Calculated properties

- (101)-oriented alpha-cristobalite SiO₂ with 4.9 Q3 Si-OH surface sites per nm², band of the Si-O stretch of OH bonded to Si (mixed with the bend of OH bonded to Si; motion of the slab's own bonds; 5 modes per cell) at the reacting site before the step O-H* + InMe3 → O-InMe2* + CH4, in-plane cell area of 1.6 nm²: r²SCAN+rVV10 mean bond length ⟨r⟩ of the stretching bonds 1.630 angstrom, k_∥ (Cartesian, interatomic, along the bond) 26.4 eV/Å², assigned motion's contribution to the vibrational band 51 %